First-principles data

Compound; Symmetry; Functional; Remark; Result
m-HfO2; -; r2SCAN + 3- and 4-phonon and isotope scattering; "not checked against measurements; the host's anharmonic force constants fit less well than usual"; "average phonon scattering rate at 1.5 THz and 300 K 40 ns⁻¹; average phonon scattering rate at 2 THz and 300 K 61 ns⁻¹; average phonon scattering rate at 3 THz and 300 K 120 ns⁻¹; average phonon scattering rate at 4 THz and 300 K 180 ns⁻¹; average phonon scattering rate at 6 THz and 300 K 330 ns⁻¹; average phonon scattering rate at 8 THz and 300 K 670 ns⁻¹"
Ge; -; PBEsol (partly with r2SCAN force constants) + 3- and 4-phonon and isotope scattering; "not checked against measurements; the host's gap nearly or wholly closes in this functional"; "average phonon scattering rate at 0.5 THz and 300 K 0.78 ns⁻¹; average phonon scattering rate at 1 THz and 300 K 3.5 ns⁻¹; average phonon scattering rate at 1.5 THz and 300 K 12 ns⁻¹; average phonon scattering rate at 2 THz and 300 K 34 ns⁻¹; average phonon scattering rate at 3 THz and 300 K 80 ns⁻¹; average phonon scattering rate at 4 THz and 300 K 99 ns⁻¹"
GaAs; -; r2SCAN + 3- and 4-phonon and isotope scattering; not checked against measurements; "average phonon scattering rate at 0.5 THz and 300 K 2.0 ns⁻¹; average phonon scattering rate at 1 THz and 300 K 4.7 ns⁻¹; average phonon scattering rate at 1.5 THz and 300 K 8.9 ns⁻¹; average phonon scattering rate at 2 THz and 300 K 30 ns⁻¹; average phonon scattering rate at 3 THz and 300 K 49 ns⁻¹; average phonon scattering rate at 4 THz and 300 K 85 ns⁻¹"
alpha-Al2O3; R-3c, no. 167; r2SCAN + 3- and 4-phonon and isotope scattering; not checked against measurements; "average phonon scattering rate at 2 THz and 300 K 38 ns⁻¹; average phonon scattering rate at 3 THz and 300 K 80 ns⁻¹; average phonon scattering rate at 4 THz and 300 K 130 ns⁻¹; average phonon scattering rate at 6 THz and 300 K 260 ns⁻¹; average phonon scattering rate at 8 THz and 300 K 360 ns⁻¹; average phonon scattering rate at 12 THz and 300 K 350 ns⁻¹"
zinc-blende GaSb; F-43m; r2SCAN + 3- and 4-phonon and isotope scattering; not checked against measurements; "average phonon scattering rate at 0.5 THz and 300 K 1.7 ns⁻¹; average phonon scattering rate at 1 THz and 300 K 2.4 ns⁻¹; average phonon scattering rate at 1.5 THz and 300 K 16 ns⁻¹; average phonon scattering rate at 2 THz and 300 K 44 ns⁻¹; average phonon scattering rate at 3 THz and 300 K 49 ns⁻¹"
zinc-blende InP; F-43m; HSE06 (partly with r2SCAN force constants) + 3- and 4-phonon and isotope scattering; not checked against measurements; "average phonon scattering rate at 0.5 THz and 300 K 1.2 ns⁻¹; average phonon scattering rate at 1 THz and 300 K 5.3 ns⁻¹; average phonon scattering rate at 1.5 THz and 300 K 4.6 ns⁻¹; average phonon scattering rate at 2 THz and 300 K 17 ns⁻¹; average phonon scattering rate at 3 THz and 300 K 25 ns⁻¹"